First-principles data

Q: What does TPSS give for Y₂ZnP₂Br₂ [R3m, No. 160] (remark: doubtful: the gap is so narrow that the bands may be inverted)?
A: The average electron effective mass is 0.21 m_0.

Q: What does MACE-MPA-0 (machine-learned potential) give for Zn2InAl3O8 [Cm] (-1.5% biaxial strain in the (100) plane)?
A: The average volume per atom is 10.6 Å3/atom.